Computed values

rev-vdW-DF2 gives an ordered monolayer of the sulfonic acid C10H5F17O3S (R-SO3H → RSO3* + H*, R = 1H,1H,2H,2H-perfluorodecyl, H* on a surface anion) on pristine α-Al2O3(1-102) (surface density 2.05 molecules per nm², 1 in each cell) (remark: this kind of calculation missed its lab check; such tilts were far too large) a tilt of the tails from the surface normal of 53 degrees.
rev-vdW-DF2 predicts that an ordered monolayer of the thiol C11H24OS (R-SH → RS* + ½ H2, R = 11-hydroxyundecyl) on bare Ir(111) (5.24 molecules per nm², 1 per cell) (remark: this kind of calculation missed its lab check; such tilts were far too large) has a tilt of the tails from the surface normal of 26 degrees.